Simulation summary

* InGaZnO4 with an amorphous structure, In atom (with a share of the trapped electrons; neighbours O at 2.18, 2.19, 2.22, 2.25 and 2.48 Å; nearest metal In at 2.94 Å; 2.75 Å from the defect) at interstitial H (charge -1; as a hydroxyl; nearest metals Zn at 2.3 Å, Ga at 2.4 Å, Zn at 2.6 Å, Ga at 2.7 Å and Zn at 2.7 Å): r2SCAN (remark: a learned potential made the glass; the structure isn't a minimum in HSE06; it may ionize in a larger cell; metals trap two of the electrons, and in HSE06 such forms are almost never as stable as charge +1; includes a lasting rearrangement of the glass) increase in s-electron count within the atomic sphere relative to the same atom without the defect 0.13